compound  space group  case  method  remark  theoretical band-gap energy [eV]  lab value
BaPbTe2  P4/mmm  -  SCAN  -  1.3  -
YSc2Al2N5  I4/mmm  -  DFT-HSE06  -  1.1  -
tetragonal LuInSn$_{2}$  P4/nmm  shear strain of +4.5% between the [110] and [001] directions  HSEsol  -  0.0  -
hexagonal BaMoSe$_{3}$  P6$_{3}$/mmc  -  HSE12s  -  0.0  -
tetragonal Hf$_{2}$Mn  I4/mmm  -  rMS-RPBEl  -  0.0  -
trigonal In$_{4}$Ga$_{2}$Te$_{3}$Se$_{3}$  P3m1  (0001) in-plane biaxial strain of +2.4%  HSE06+D3  -  0.5  -
triclinic MgAs$_{4}$O$_{8}$  P$\bar{1}$  -  r2SCAN+D3(BJ)  doubtful: it relaxed to a cell whose proportions differ from the given one's by over 8%  1.6  -
hexagonal HfZrSbP  P$\bar{6}$m2  -  rSCAN  -  0.0  -
triclinic C$_{4}$H$_{6}$N$_{2}$O$_{4}$  P$\bar{1}$  -  PBE0  -  5.5  -
Pd2Ge  P63/mmc  on the lattice of Pd2Sn  DFT-HSE06  -  0.0  -
φ-AgIn$_{2}$  -  uniaxial [110] strain of +0.5%  r2SCAN+D3(BJ)-ATM+SOC  -  0.0  unstrained AgIn2 (C16, I4/mcm): band gap = 0 eV (a metal, no gap)
rhombohedral Na$_{3}$Ag$_{3}$As$_{2}$  R$\bar{3}$m  uniaxial [1$\bar{1}$00] strain of +3.6%  DFT-PBEsol  -  0.2  -
tetragonal Hf$_{2}$IrRhPd$_{2}$Ga$_{2}$  P$\bar{4}$m2  -  DFT-PBEsol  -  0.0  -
orthorhombic LaGaO$_{3}$  Imma  -  HSE03  -  4.9  LaGaO3 (orthorhombic perovskite, Pnma): band gap = 4.4 eV